Computed values

When a neutral vacant technetium site (VTc) in TcCsCl6 (#166) (pure-element reservoirs, 32-atom supercell) is calculated with rMS-RPBEl (remark: doubtful: it includes the strain energy of another functional's geometry), the defect formation enthalpy ΔHf is 8.36 eV.
We ran MACE-MPA-0 (machine-learned potential) on a neutral cobalt-on-palladium antisite (CoPd) in PdCo2 (#189) (36-atom host supercell, Pd-rich regime) and found that its defect formation enthalpy ΔHf is -0.25 eV.
When a neutral Al vacancy (next to 3 As and 1 Sb) in Al6As5Sb (C222) (24-atom cell, from the pure elements) is calculated with PBEsol, the defect formation enthalpy ΔHf is 3.25 eV.
We ran vdW-DF2 on a neutral As vacancy (site 1 of 4) in In2GaAs2Sb (Pmm2) (24-atom cell, from the pure elements) (remark: doubtful: it includes the strain energy of another functional's geometry) and found that its defect formation enthalpy ΔHf is 1.18 eV.
We ran r2SCAN+D3(BJ) on neutral interstitial arsenic (As_i) in Al2Ga3N2As3 (#8) (pure-element reservoirs, 40-atom supercell) and found that its defect formation enthalpy ΔHf is 2.43 eV.
When a neutral chlorine-on-indium antisite (ClIn) in InMgCl3 (#221) (pure-element reservoirs, 40-atom supercell) is calculated with HSE06 (remark: doubtful: it includes the strain energy of another functional's geometry), the defect formation enthalpy ΔHf is 4.01 eV.
We ran r²SCAN on a neutral vacant oxygen site (VO) in Cu2BaO4 (#88) (pure-element reservoirs, 28-atom supercell) and found that its defect formation enthalpy ΔHf is 1.75 eV.
We ran OFR2 on a neutral vacant nitrogen site (VN) in PtCaN (#131) (pure-element reservoirs, 24-atom supercell) (remark: doubtful: it includes the strain energy of another functional's geometry) and found that its defect formation enthalpy ΔHf is 1.62 eV.
When a neutral vacant nitrogen site (VN) (next to 2 Ta) in TaLa2N3O (#71) (pure-element reservoirs, 35-atom supercell) is calculated with HSE06 (remark: doubtful: it includes the strain energy of another functional's geometry), the defect formation enthalpy ΔHf is 2.46 eV.
We ran PBEsol on a neutral vacant tellurium site (VTe) (site 1 of 2) in Cd5S2Te3 (#44) (pure-element reservoirs, 30-atom supercell) and found that its defect formation enthalpy ΔHf is 2.31 eV.
We ran HSE06 on a neutral Ca-on-Co antisite in Ca3CoRhO6 (R-3c) (44-atom cell, from the pure elements) (remark: doubtful: it includes the strain energy of another functional's geometry) and found that its defect formation enthalpy ΔHf is -2.35 eV.
When the neutral copper interstitial (Cu_i) in Sn2ZrHfS8 (#10) (pure-element reservoirs, 24-atom supercell) is calculated with LDA (remark: doubtful: it includes the strain energy of another functional's geometry), the defect formation enthalpy ΔHf is -0.90 eV.
We ran r2SCAN+D3(BJ)-ATM on a neutral silver-on-tellurium antisite (AgTe) (next to 1 Ag and 3 Pt) in Ag3Pt3Te8 (#166) (pure-element reservoirs, 28-atom supercell) and found that its defect formation enthalpy ΔHf is 1.58 eV.
When a neutral vacant gallium site (VGa) (site 6 of 7) in Ga7InAs2Sb6 (#1) (pure-element reservoirs, 32-atom supercell) is calculated with PBEsol (remark: doubtful), the defect formation enthalpy ΔHf is 2.23 eV.
We ran PET-OMat-S (machine-learned potential) on a neutral gallium-on-gold antisite (GaAu) (site 4 of 4) in Ga2Au8Mg (#2) (pure-element reservoirs, 33-atom supercell) and found that its defect formation enthalpy ΔHf is 0.03 eV.
We ran PBEsol on a neutral titanium-on-ruthenium antisite (TiRu) in Pd4RuTi3 (#123) (pure-element reservoirs, 32-atom supercell) and found that its defect formation enthalpy ΔHf is 1.26 eV.
We ran LDA on a neutral vacant iodine site (VI) (site 2 of 4) in ZnTl2I4 (#4) (pure-element reservoirs, 28-atom supercell) (remark: doubtful: it includes the strain energy of another functional's geometry) and found that its defect formation enthalpy ΔHf is 3.32 eV.
We ran HSE06 on a neutral vacant ruthenium site (VRu) (11-fold site) in Ru6ScP4 (#187) (pure-element reservoirs, 33-atom supercell) (remark: doubtful: it includes the strain energy of another functional's geometry) and found that its defect formation enthalpy ΔHf is 2.07 eV.
We ran PET-OMAD-S (machine-learned potential) on a neutral Zn vacancy (site 4 of 4) in Hf3CuZn8 (Cm) (36-atom cell, from the pure elements) and found that its defect formation enthalpy ΔHf is 1.11 eV.
When the neutral lithium interstitial (Li_i) in NiLaO3 (#74) (pure-element reservoirs, 40-atom supercell) is calculated with PBEsol (remark: doubtful), the defect formation enthalpy ΔHf is 0.49 eV.
We ran r²SCAN on a neutral nickel-on-magnesium antisite (NiMg) (site 1 of 3) in Ni3Mg5O8 (#166) (pure-element reservoirs, 32-atom supercell) (remark: doubtful: two programs disagree under PBEsol) and found that its defect formation enthalpy ΔHf is 3.75 eV.
We ran r²SCAN on neutral interstitial aluminum (Al_i) in AlGaIn2P4 (#156) (pure-element reservoirs, 32-atom supercell) and found that its defect formation enthalpy ΔHf is 2.91 eV.
We ran HSE06 on a neutral vacant scandium site (VSc) (next to 5 Hf, 2 Sc and 5 Zr) in Zr4Hf4Sc3 (#2) (pure-element reservoirs, 44-atom supercell) (remark: doubtful: it includes the strain energy of another functional's geometry) and found that its defect formation enthalpy ΔHf is 2.14 eV.
When a neutral vacant oxygen site (VO) (next to 1 Cd, 1 Mg and 2 Zn) in Zn4CdMgO6 (#143) (pure-element reservoirs, 36-atom supercell) is calculated with HSE06 (remark: doubtful: it includes the strain energy of another functional's geometry), the defect formation enthalpy ΔHf is 3.86 eV.
We ran PET-OMat-S (machine-learned potential) on a neutral Sc vacancy in ScAgSe2 (P-421m) (32-atom cell, from the pure elements) and found that its defect formation enthalpy ΔHf is 5.18 eV.
When the neutral oxygen interstitial (O_i) in In2Cu5Ni (#123) (pure-element reservoirs, 32-atom supercell) is calculated with LDA (remark: doubtful: it includes the strain energy of another functional's geometry), the defect formation enthalpy ΔHf is -1.59 eV.
When a neutral Ca interstitial in Ca3MgIn12 (P4/mmm) (32-atom cell, from the pure elements) is calculated with PBEsol, the defect formation enthalpy ΔHf is 0.41 eV.
When a neutral arsenic-on-boron antisite (AsB) (site 1 of 5) in Ga3B5N4As4 (#8) (pure-element reservoirs, 32-atom supercell) is calculated with rMS-RPBEl (remark: doubtful: it includes the strain energy of another functional's geometry), the defect formation enthalpy ΔHf is 3.89 eV.
We ran optB88-vdW on a neutral vacant tin site (VSn) (next to 4 Si) in SnSi4C (#8) (pure-element reservoirs, 36-atom supercell) (remark: doubtful: it includes the strain energy of another functional's geometry) and found that its defect formation enthalpy ΔHf is 0.40 eV.
We ran rMS-RPBEl on a neutral vacant barium site (VBa) (site 1 of 2) in Ta2Ba3NaO9 (#164) (pure-element reservoirs, 30-atom supercell) (remark: doubtful: it includes the strain energy of another functional's geometry) and found that its defect formation enthalpy ΔHf is 7.65 eV.
When a neutral zinc-on-magnesium antisite (ZnMg) in Zn3MgSeTe3 (#25) (pure-element reservoirs, 32-atom supercell) is calculated with HSE06, the defect formation enthalpy ΔHf is 0.99 eV.
When a neutral Ga vacancy (site 1 of 3) in Cu4Ga3AlO8 (P2/m) (32-atom cell, from the pure elements) is calculated with TM (remark: doubtful: it includes the strain energy of another functional's geometry), the defect formation enthalpy ΔHf is 6.61 eV.